## InAlZnO₄ [R3m, No. 160]
PBE results
remark: doubtful: it includes the strain energy of another functional's geometry
formation energy per atom: -1.97 eV atom⁻¹